formula, system, method, remark, result
H2PO4⁻-promoted Si–O bond hydrolysis of the SiO2 cluster model SiF3-OSiH3 in water, "3 further explicit waters, etchant at 1 mol/L, an alternative to the lowest path found, associative path", ωB97M-V/SMD//B3LYP-D4, this method missed its lab check, largest free energy barrier at 25 °C measured from the reactants or any preceding minimum 54.5 kJ mol⁻¹
*AlH3F → *AlH2F + *H over W(110), -, harmonic transition-state theory on RPBE//rev-vdW-DF2, -, "lg(k_fwd/s⁻¹) at 200 °C 12.7; lg(k_fwd/s⁻¹) at 300 °C 12.8; lg(k_fwd/s⁻¹) at 400 °C 12.8; log10 of the reverse rate constant in s⁻¹ at 300 °C, per site at unit coverages 10.4"